Within r²SCAN, TaPd12In3 in Cmmm is found to have an elastic shear modulus of 62 GPa and a Young's modulus of 166 GPa.
Within r²SCAN, Ta3GaSi in Cmmm is found to have an elastic shear modulus of 127 GPa and a Young's modulus of 318 GPa.
ordered Ge0.125Si0.875O2 in P3121 was studied in r²SCAN, where its elastic shear modulus equals 41 GPa and its Young's modulus equals 92 GPa.
Within r²SCAN, B2 IrAl is found to have an elastic shear modulus of 132 GPa and a Young's modulus of 338 GPa.
SrCaNi in P21/m was studied in r²SCAN+rVV10, where its elastic shear modulus equals 9 GPa and its Young's modulus equals 24 GPa.
NdIr2Ge2 in P4/nmm was studied in r²SCAN, where its elastic shear modulus equals 59 GPa and its Young's modulus equals 158 GPa.
Within r²SCAN, BaGdCl5 in C2/c is found to have an elastic shear modulus of 16 GPa and a Young's modulus of 43 GPa.
Ca3Ga3NbSi2O14 in P321 was studied in r²SCAN, where its elastic shear modulus equals 40 GPa and its Young's modulus equals 106 GPa.
Within r²SCAN, Sc16OsW15N48 in P1 is found to have an elastic shear modulus of 77 GPa and a Young's modulus of 204 GPa.
Within r²SCAN, V3Zn3N in Fd-3m is found to have an elastic shear modulus of 104 GPa and a Young's modulus of 263 GPa.
Within r²SCAN+rVV10, La4Al2O9 in P21/c is found to have an elastic shear modulus of 56 GPa and a Young's modulus of 145 GPa.
Within r²SCAN+U, NiCoV4O12 in C2 is found to have an elastic shear modulus of 34 GPa and a Young's modulus of 88 GPa.